DFT results

NaBaSF (space group P4/nmm) by N12 → static εr 13
AuSnBi intermetallic (space group F-43m, No. 216) by r2SCAN (remark: doubtful) → electronic density of states near the Fermi level (within about 0.2 eV) 0.371 states/eV per atom